With HISS+SOC, we obtain for Ba2Lu2O5 (No. 123) a volume of 17 Å³ per atom.

With mBEEF, we obtain for AlIn3P2Sb2 (No. 115) a volume of 28 Å³ per atom.